Computed values

| formula | symmetry | theory | bulk modulus B_0 [GPa] |
|---|---|---|---|
| tetragonal ordered Hf0.5Zr0.5O2 | P-4m2 | r2SCAN meta-GGA | 195 |
| hexagonal IrPtZn4Ge2 | P-6m2 | r2SCAN meta-GGA | 142 |
| Bi4SiSe7 | P-3m1 | r²SCAN+rVV10 | 36 |
| monoclinic LaBi3Te6 | P2_1/m | r²SCAN+rVV10 | 33 |
| orthorhombic La2Pd2Si | Immm | r2SCAN meta-GGA | 93 |
| monoclinic CsB7O10(OH)2 | C2/c | r2SCAN meta-GGA | 36 |
| hexagonal La3Ag3Au2 | P-62m | r2SCAN meta-GGA | 67 |
| Ti4SbPN2 | P-6m2 | r2SCAN meta-GGA | 177 |